the aqueous equilibrium [Pt(OH)4(H2O)2] + NO3⁻ + H⁺ ⇌ [Pt(NO3)(OH)3(H2O)2] + H2O (ligand, in any protonation state: nitrate) was studied in LC-ωPBE-D3(BJ)/SMD//B3LYP-D4 with no outer waters and a literature proton hydration energy (remark: not checked against measurements, and ωB97M-V/SMD's mean absolute error on binding constants is 9.3 log units), where its log10 of the equilibrium constant at 25 °C equals 4.8.

Within ωB97M-V/C-PCM//B3LYP-D4 with no outer waters, the reaction of [Sn(OH)6]²⁻ with C2H5NO2 in water to give [Sn(C2H4NO2)(OH)5]²⁻ and H2O (ligand, in any protonation state: glycinate) (remark: not checked against measurements, and ωB97M-V/SMD's mean absolute error on binding constants is 9.3 log units) is found to have a log10 of the equilibrium constant at 25 °C of 7.1.

the aqueous equilibrium [ReO3(OH)(H2O)] + C3H4O4 ⇌ [ReO3(C3H3O4)(H2O)2] (ligand, in any protonation state: malonate) was studied in PBE0-D3(BJ)/SMD//B3LYP-D4 with no outer waters (remark: not checked against measurements, and ωB97M-V/SMD's mean absolute error on binding constants is 9.3 log units), where its log10 of the equilibrium constant at 25 °C equals -3.5.

the aqueous equilibrium [ReO3(OH)(H2O)] + C6H8O7 ⇌ [ReO2(C6H6O7)(OH)(H2O)] + H2O (ligand, in any protonation state: citrate) was studied in ωB97M-V/SMD//B3LYP-D4 with no outer waters (remark: not checked against measurements, and ωB97M-V/SMD's mean absolute error on binding constants is 9.3 log units), where its log10 of the equilibrium constant at 25 °C equals -1.9 and its standard Gibbs energy of reaction at 25 °C equals 11.1 kJ/mol.

the aqueous equilibrium [TaO(OH)3(H2O)2] + C6H13NO4 ⇌ [Ta(C6H10NO4)(OH)2(H2O)] + 3 H2O (ligand, in any protonation state: bicinate) was studied in PBE0-D3(BJ)/SMD//B3LYP-D4 with no outer waters (remark: not checked against measurements, and ωB97M-V/SMD's mean absolute error on binding constants is 9.3 log units), where its log10 of the equilibrium constant at 25 °C equals 10.7.

Within r2SCAN-D4/SMD//B3LYP-D4 with 12 explicit outer waters, the conversion of [RuO(OH)4] to [RuO2(C2H3O2)(OH)(H2O)] in water with uptake of C2H4O2 and release of H2O (ligand, in any protonation state: acetate) (remark: not checked against measurements, and ωB97M-V/SMD's mean absolute error on binding constants is 2.5 log units; a structure keeps a stray imaginary mode) is found to have a log10 of the equilibrium constant at 25 °C of 3.7.

Within PBE0-D3(BJ)/SMD//B3LYP-D4 with 12 explicit outer waters, the conversion of [Pt(OH)4(H2O)2] to [Pt(CH3N5)(OH)4(H2O)] in water with uptake of CH3N5 and release of H2O (ligand, in any protonation state: 5-aminotetrazolate) (remark: not checked against measurements, and ωB97M-V/SMD's mean absolute error on binding constants is 2.5 log units) is found to have a log10 of the equilibrium constant at 25 °C of 6.9.

the conversion of [Mo(OH)4(H2O)2] to [MoO(HPO4)(H2O)4] in water with uptake of H3PO4 and release of H2O (ligand, in any protonation state: phosphate) was studied in ωB97M-V/SMD//B3LYP-D4 with no outer waters (remark: not checked against measurements, and ωB97M-V/SMD's mean absolute error on binding constants is 9.3 log units), where its log10 of the equilibrium constant at 25 °C equals 9.2 and its standard Gibbs energy of reaction at 25 °C equals -52.4 kJ/mol.

Within ωB97M-V/SMD//B3LYP-D4 with 12 explicit outer waters, the addition of H⁺ and HSO4⁻ to [Sn(SO4)(OH)2(H2O)3](aq) with loss of H2O to produce [Sn(HSO4)(SO4)(OH)(H2O)3](aq) (ligand, in any protonation state: sulfate) (remark: not checked against measurements, and ωB97M-V/SMD's mean absolute error on binding constants is 2.5 log units) is found to have a log10 of the equilibrium constant at 25 °C of -2.9 and a standard Gibbs energy of reaction at 25 °C of 16.8 kJ/mol.